When Zn0.1875Cd0.8125S0.625Se0.375/Hg0.3125Zn0.6875Se on Zn0.3125Cd0.6875Se(110) is calculated with HSE06 + SOC, the CBO (Hg0.3125Zn0.6875Se − Zn0.1875Cd0.8125S0.625Se0.375) is -0.250 eV, the VBO (Zn0.1875Cd0.8125S0.625Se0.375 − Hg0.3125Zn0.6875Se) is -0.475 eV, the calculated band gap Eg of Zn0.1875Cd0.8125S0.625Se0.375 is 1.77 eV and the calculated band gap Eg of Hg0.3125Zn0.6875Se is 1.04 eV.
We ran HSE06 + SOC on an In0.5625Ga0.4375As0.0625P0.9375/AlGaAs (87.5% Al) heterostructure, (001) orientation, at the in-plane lattice constant of Al0.875Ga0.125As and found that its CBO (Al0.875Ga0.125As − In0.5625Ga0.4375As0.0625P0.9375) is 0.147 eV, its VBO (In0.5625Ga0.4375As0.0625P0.9375 − Al0.875Ga0.125As) is 0.0777 eV, its calculated band gap Eg of In0.5625Ga0.4375As0.0625P0.9375 is 1.76 eV and its calculated band gap Eg of Al0.875Ga0.125As is 1.98 eV.
When a Si0.46875Ge0.40625Sn0.125/Ge heterostructure, (001) orientation, at the in-plane lattice constant of Si0.28125Ge0.71875 is calculated with HSE06 + SOC, the CBO (Ge − Si0.46875Ge0.40625Sn0.125) is 0.154 eV, the VBO (Si0.46875Ge0.40625Sn0.125 − Ge) is -0.193 eV, the calculated band gap Eg of Si0.46875Ge0.40625Sn0.125 is 0.741 eV and the calculated band gap Eg of Ge is 0.702 eV.
We ran a dielectric-dependent hybrid + SOC on a BaTiO3/LaAl0.5Sc0.5O3 heterostructure, (001) orientation, at the in-plane lattice constant of BaTiO3 (remark: this method failed a lab check: barrier for electrons) and found that its CBO (LaAl0.5Sc0.5O3 − BaTiO3) is 2.73 eV.
When Al0.3125Ga0.6875P/Al0.125Ga0.875As0.625P0.375 on GaP(001) is calculated with HSE06 + SOC, the CBO (Al0.125Ga0.875As0.625P0.375 − Al0.3125Ga0.6875P) is 0.123 eV, the VBO (Al0.3125Ga0.6875P − Al0.125Ga0.875As0.625P0.375) is -0.602 eV, the calculated band gap Eg of Al0.3125Ga0.6875P is 2.22 eV and the calculated band gap Eg of Al0.125Ga0.875As0.625P0.375 is 1.74 eV.
When In0.0625Ga0.9375P0.75Sb0.25/Al0.75Ga0.25As on GaAs(110) is calculated with HSE06 + SOC, the CBO (Al0.75Ga0.25As − In0.0625Ga0.9375P0.75Sb0.25) is -0.0892 eV, the VBO (In0.0625Ga0.9375P0.75Sb0.25 − Al0.75Ga0.25As) is 0.476 eV, the calculated band gap Eg of In0.0625Ga0.9375P0.75Sb0.25 is 1.57 eV and the calculated band gap Eg of Al0.75Ga0.25As is 1.95 eV.
We ran HSE06 + SOC on an InGaAs (31.25% In)/InGaP (68.75% In) heterostructure, (001) orientation, at the in-plane lattice constant of InP and found that its CBO (In0.6875Ga0.3125P − In0.3125Ga0.6875As) is 0.361 eV, its VBO (In0.3125Ga0.6875As − In0.6875Ga0.3125P) is 0.380 eV, its calculated band gap Eg of In0.3125Ga0.6875As is 0.589 eV and its calculated band gap Eg of In0.6875Ga0.3125P is 1.33 eV.
When In0.5625Ga0.4375As0.0625P0.9375/In0.8125Ga0.1875As0.0625P0.9375 on Al0.75Ga0.25As(001) is calculated with HSE06 + SOC, the CBO (In0.8125Ga0.1875As0.0625P0.9375 − In0.5625Ga0.4375As0.0625P0.9375) is -0.169 eV, the VBO (In0.5625Ga0.4375As0.0625P0.9375 − In0.8125Ga0.1875As0.0625P0.9375) is -0.0974 eV, the calculated band gap Eg of In0.5625Ga0.4375As0.0625P0.9375 is 1.76 eV and the calculated band gap Eg of In0.8125Ga0.1875As0.0625P0.9375 is 1.50 eV.
When an Al0.3125Ga0.6875As0.8125P0.1875/AlAs heterostructure, (110) orientation, at the in-plane lattice constant of GaAs is calculated with HSE06 + SOC, the CBO (AlAs − Al0.3125Ga0.6875As0.8125P0.1875) is -0.199 eV, the VBO (Al0.3125Ga0.6875As0.8125P0.1875 − AlAs) is 0.331 eV, the calculated band gap Eg of Al0.3125Ga0.6875As0.8125P0.1875 is 1.84 eV and the calculated band gap Eg of AlAs is 1.97 eV.
We ran HSE06 + SOC on GaAs0.375Sb0.625/GaSb on GaAs0.1875Sb0.8125(001) and found that its CBO (GaSb − GaAs0.375Sb0.625) is 0.399 eV, its VBO (GaAs0.375Sb0.625 − GaSb) is -0.192 eV, its calculated band gap Eg of GaAs0.375Sb0.625 is 0.456 eV and its calculated band gap Eg of GaSb is 0.662 eV.
We ran HSE06 + SOC on Si0.96875Ge0.03125/Si0.9375Sn0.0625 on Si(001) and found that its CBO (Si0.9375Sn0.0625 − Si0.96875Ge0.03125) is -0.0275 eV, its VBO (Si0.96875Ge0.03125 − Si0.9375Sn0.0625) is -0.224 eV, its calculated band gap Eg of Si0.96875Ge0.03125 is 1.10 eV and its calculated band gap Eg of Si0.9375Sn0.0625 is 0.846 eV.
When an AlGaN (18.75% Al)/GaN heterostructure, (0001) orientation, at the in-plane lattice constant of Al0.1875Ga0.8125N is calculated with HSE06 + SOC, the CBO (GaN − Al0.1875Ga0.8125N) is -0.202 eV, the calculated band gap Eg of Al0.1875Ga0.8125N is 3.60 eV and the calculated band gap Eg of GaN is 3.25 eV.
We ran HSE06 + SOC on Si/Ge0.9375Sn0.0625 on Si0.25Ge0.75(001) and found that its CBO (Ge0.9375Sn0.0625 − Si) is 0.677 eV, its VBO (Si − Ge0.9375Sn0.0625) is -0.784 eV, its calculated band gap Eg of Si is 0.627 eV and its calculated band gap Eg of Ge0.9375Sn0.0625 is 0.521 eV.
When a GaN/AlGaN (87.5% Al) heterostructure, (0001) orientation, at the in-plane lattice constant of AlN is calculated with HSE06 + SOC, the CBO (Al0.875Ga0.125N − GaN) is 1.18 eV, the calculated band gap Eg of GaN is 3.32 eV and the calculated band gap Eg of Al0.875Ga0.125N is 5.33 eV.
We ran HSE06 + SOC on an Al0.875Ga0.125P0.6875Sb0.3125/AlPSb (6.25% Sb) heterostructure, (001) orientation, at the in-plane lattice constant of AlAs0.4375P0.5625 and found that its CBO (AlP0.9375Sb0.0625 − Al0.875Ga0.125P0.6875Sb0.3125) is -0.158 eV, its VBO (Al0.875Ga0.125P0.6875Sb0.3125 − AlP0.9375Sb0.0625) is 0.774 eV, its calculated band gap Eg of Al0.875Ga0.125P0.6875Sb0.3125 is 1.21 eV and its calculated band gap Eg of AlP0.9375Sb0.0625 is 1.83 eV.
We ran HSE06 + SOC on an In0.875Al0.125As0.4375Sb0.5625/AlGaSb (75% Al) heterostructure, (001) orientation, at the in-plane lattice constant of GaSb and found that its CBO (Al0.75Ga0.25Sb − In0.875Al0.125As0.4375Sb0.5625) is 0.928 eV, its VBO (In0.875Al0.125As0.4375Sb0.5625 − Al0.75Ga0.25Sb) is 0.166 eV, its calculated band gap Eg of In0.875Al0.125As0.4375Sb0.5625 is 0.256 eV and its calculated band gap Eg of Al0.75Ga0.25Sb is 1.35 eV.
When Si0.8125Ge0.1875/Si0.03125Ge0.96875 on Si(001) is calculated with HSE06 + SOC, the CBO (Si0.03125Ge0.96875 − Si0.8125Ge0.1875) is 0.320 eV, the VBO (Si0.8125Ge0.1875 − Si0.03125Ge0.96875) is -0.818 eV, the calculated band gap Eg of Si0.8125Ge0.1875 is 0.980 eV and the calculated band gap Eg of Si0.03125Ge0.96875 is 0.483 eV.
When CaHf0.5Ge0.5O3/CaHf0.25Ge0.75O3 on LSAT(001) is calculated with a dielectric-dependent hybrid + SOC (remark: this method failed a lab check: barrier for electrons), the CBO (CaHf0.25Ge0.75O3 − CaHf0.5Ge0.5O3) is -1.39 eV.
When Hg0.625Zn0.375Se/CdS0.5625Se0.4375 on GaSb(001) is calculated with HSE06 + SOC, the CBO (CdS0.5625Se0.4375 − Hg0.625Zn0.375Se) is 0.668 eV, the VBO (Hg0.625Zn0.375Se − CdS0.5625Se0.4375) is 0.547 eV, the calculated band gap Eg of Hg0.625Zn0.375Se is 0.419 eV and the calculated band gap Eg of CdS0.5625Se0.4375 is 1.63 eV.
When a β-AlGaO3/β-Al0.75In0.5Ga0.75O3 heterostructure, (001) orientation, at the in-plane lattice constant of β-Ga2O3 is calculated with a dielectric-dependent hybrid + SOC, the CBO (β-Al0.75In0.5Ga0.75O3 − β-AlGaO3) is -0.813 eV, the calculated band gap Eg of β-AlGaO3 is 6.04 eV and the calculated band gap Eg of β-Al0.75In0.5Ga0.75O3 is 4.99 eV.
We ran a dielectric-dependent hybrid + SOC on a β-Ga2O3/β-AlGaO3 heterostructure, (001) orientation, at the in-plane lattice constant of β-AlGaO3 and found that its CBO (β-AlGaO3 − β-Ga2O3) is 0.994 eV, its calculated band gap Eg of β-Ga2O3 is 5.26 eV and its calculated band gap Eg of β-AlGaO3 is 6.35 eV.
When an InGaP (43.75% In)/InGaP (12.5% In) heterostructure, (001) orientation, at the in-plane lattice constant of In0.4375Ga0.5625P is calculated with HSE06 + SOC, the CBO (In0.125Ga0.875P − In0.4375Ga0.5625P) is -0.0514 eV, the VBO (In0.4375Ga0.5625P − In0.125Ga0.875P) is -0.135 eV, the calculated band gap Eg of In0.4375Ga0.5625P is 1.99 eV and the calculated band gap Eg of In0.125Ga0.875P is 1.81 eV.
We ran HSE06 + SOC on an InP/In0.625Al0.375As0.4375P0.5625 heterostructure, (001) orientation, at the in-plane lattice constant of In0.625Al0.375As0.4375P0.5625 and found that its CBO (In0.625Al0.375As0.4375P0.5625 − InP) is 0.299 eV, its calculated band gap Eg of InP is 1.40 eV and its calculated band gap Eg of In0.625Al0.375As0.4375P0.5625 is 1.66 eV.
We ran HSE06 + SOC on an InPSb (25% Sb)/InAs heterostructure, (001) orientation, at the in-plane lattice constant of InAs and found that its CBO (InAs − InP0.75Sb0.25) is -0.388 eV, its VBO (InP0.75Sb0.25 − InAs) is 0.0376 eV, its calculated band gap Eg of InP0.75Sb0.25 is 0.650 eV and its calculated band gap Eg of InAs is 0.300 eV.